Calculated properties

Dy₂SiTe (P6₃/mmc, hexagonal)
functional: r2SCAN
remark: 4f moments left out
net magnetic moment μ: 0.00 μB/atom

AcBiOTe₂ (R3̄m, rhombohedral)
functional: r2SCAN+rVV10
net magnetic moment μ: 0.00 μB/atom